Simulation summary

According to Tersoff (force field), monoclinic Ge7Si (C2/m) (+1% biaxial strain in the (001) plane, other dimensions held) has an energy relative to the unstrained cell of 2.684 meV/atom and a mean in-plane stress, positive in tension of 1.888 GPa.

According to SevenNet-l3i5 (machine-learned potential), tetragonal MnCo4Ni3 (P-4m2) (+2% uniaxial strain along [001]) has an energy relative to the unstrained cell of 2.182 meV/atom and a uniaxial stress, positive in tension of 3.230 GPa.